First-principles data

When wurtzite Zn$_{0.67}$Mg$_{0.33}$O doped with 4.17% Sr on the cation sites (unstressed, disorder represented by a single Zn$_{30}$Mg$_{16}$Sr$_2$O$_{48}$ quasirandom cell) is calculated with r²SCAN+rVV10, the V per cation is 23.99 Å^3, the unit-cell c/a ratio is 1.582 and the average internal parameter u is 0.3853.
We ran r²SCAN+rVV10 on vacancy-compensated Sb-doped Pca2₁ ZrO$_2$, Sb on 18.8% of cation sites and vacancies on 4.69% of O sites (zero pressure, single Zr$_{26}$Sb$_6$O$_{61}$ SQS realization, uniform (no nucleation or domain walls) switching via Pbcm with through-plane O displacement past the cations) and found that its V/N$_{cation}$ at the transition state is 34.13 Å^3 and its calculated bandgap (at the transition state) is 2.45 eV.
We ran r²SCAN+rVV10 on t-phase Hf$_{0.5}$Zr$_{0.5}$O$_2$ (space group P42/nmc) (ε$_{xx}$ = ε$_{yy}$ = -3% referred to the polar phase's (001) plane, this phase's own lowest-energy orientation, one SQS realization, Hf$_{16}$Zr$_{16}$O$_{64}$) and found that its V per cation is 32.59 Å^3 and its σ$_∥$ (mean in-plane stress, tensile positive) is -9.1 GPa.
When Ce-doped polar orthorhombic HfO$_2$ (Pca2₁) with Ce on 12.5% of cation sites (zero pressure, single Hf$_{28}$Ce$_4$O$_{64}$ SQS realization, uniform (no nucleation or domain walls) switching via Pbcm with through-plane O displacement past the cations) is calculated with r²SCAN+rVV10, the V/N$_{cation}$ at the transition state is 33.36 Å^3 and the calculated bandgap (at the transition state) is 2.24 eV.
When rock salt-type Al$_{0.67}$Sc$_{0.33}$N:In (16.7% of cations) (unstressed, disorder represented by a single Al$_{24}$Sc$_{16}$In$_8$N$_{48}$ quasirandom cell) is calculated with r²SCAN+rVV10, the V per cation is 20.19 Å^3.
We ran r²SCAN+rVV10 on t-phase ZrO$_2$ (space group P42/nmc) (fully relaxed cell) and found that its V per cation is 33.58 Å^3.
We ran r²SCAN+rVV10 on wurtzite AlN alloyed with La at 16.7% of cation sites, where La-containing and La-free basal cation planes alternate (no applied stress or strain, modeled with an Al$_{40}$La$_8$N$_{48}$ cell) and found that its V per cation is 23.79 Å^3, its unit-cell c/a ratio is 1.612 and its average internal parameter u is 0.3805.
We ran r²SCAN+rVV10 on (Zn, Ta)-codoped AlN in the rocksalt structure (8.33% and 4.17% of cation sites, respectively) (unstressed, disorder represented by a single Al$_{42}$Zn$_4$Ta$_2$N$_{48}$ quasirandom cell) and found that its V per cation is 17.05 Å^3.
We ran r²SCAN+rVV10 on HfO$_2$ (polar orthorhombic, No. 29) doped with La on 6.25% of cation sites and F on 3.12% of anion sites (zero stress, one Hf$_{30}$La$_2$O$_{62}$F$_2$ SQS supercell, coherent switching path through the t-phase) (remark: the tetragonal structure is distorted) and found that its V/N$_{cation}$ at the transition state is 34.11 Å^3 and its calculated bandgap (at the transition state) is 5.09 eV.
We ran r²SCAN+rVV10 on AlN:Hf with compensating cation vacancies, layered hexagonal with the layers fixed flat, cation-site fractions 6.25% Hf and 2.08% vacant (unstressed, disorder represented by a single Al$_{44}$Hf$_3$N$_{48}$ quasirandom cell) and found that its V per cation is 20.01 Å^3 and its unit-cell c/a ratio is 1.268.
When wurtzite GaN with In on 33.3% of the cation sites (stress-free, one quasi-random Ga32In16N48 cell, uniform polarization reversal through the layered hexagonal structure) is calculated with r²SCAN+rVV10, the V/N$_{cation}$ at the transition state is 24.70 Å^3, the c/a ratio at the transition state is 1.404 and the calculated bandgap (at the transition state) is 1.16 eV.
When vacancy-compensated Sc-doped Pca2₁ Hf$_{0.5}$Zr$_{0.5}$O$_2$, Sc on 6.25% of cation sites and vacancies on 1.56% of O sites (biaxially strained (+1%) (111) film, single Hf$_{15}$Zr$_{15}$Sc$_2$O$_{63}$ SQS, coherent polarization reversal through the tetragonal structure) is calculated with r²SCAN+rVV10, the V/N$_{cation}$ at the transition state is 33.68 Å^3 and the calculated bandgap (at the transition state) is 4.33 eV.